{"formula": "WSi₂ (101) deposited on BaMg₂Sb₂ (0001)", "xc": "r2SCAN+rVV10", "remark": "this method failed a lab check: work of separation", "work of interfacial separation [J m⁻²]": 1.43}
{"formula": "Cu₃Au (111) deposited on PbO (100)", "xc": "r2SCAN+rVV10", "remark": "this method failed a lab check: work of separation", "work of interfacial separation [J m⁻²]": 0.79}